Computed values

1. InGa5As3Sb3 [P3m1]: PET-MAD-S 1.6 (machine-learned potential) average volume per atom 26.8 Å^3/atom
2. Au2CdSnSeSTe2 [Cm]: r²SCAN mean Au-site bond distance (CN = 4) 2.676 Å
3. Mn5SSe3Te [R3m], on the lattice of Zn5SSe3Te: PBEsol+DMFT largest persistent d-electron local moment in the paramagnet 4.372 Bohr magnetons, max. instantaneous d moment 4.428 Bohr magnetons
4. KCs2F3 [I4/mmm]: GGA-PBEsol elastic modulus C11 7.92 GPa, elastic modulus C12 9.84 GPa, elastic modulus C13 9.19 GPa, elastic modulus C33 18.21 GPa, elastic modulus C44 0.97 GPa
5. indium gallium aluminum antimonide InGa2Al3Sb6 [Pmm2]: GGA-PBEsol hole eff. mass (directional harmonic avg.) 0.090 m₀, G_VRH 28.16 GPa, VRH-averaged elastic modulus E 71.41 GPa, ν_VRH 0.268, calculated Vickers hardness (empirical relation) 4.252 GPa
6. chromium copper arsenide CrCu3As2 [P-4m2]: GGA-PBEsol lowest q = 0 optical phonon frequency ν_opt (minus sign if imaginary) 80.59 1/cm
7. radium lead tungsten oxide RaPbWO6 [P312]: PET-MAD-S 1.6 (machine-learned potential) K0 77 GPa
8. potassium lithium antimonide K2LiSb [R3m]: HSE calculated minimum direct band gap 1.229 eV